First-principles data

SrCaMg$_2$Cl$_8$ [P2/m] was studied in DFT-HSE06, where its calculated bandgap energy equals 6.10 eV.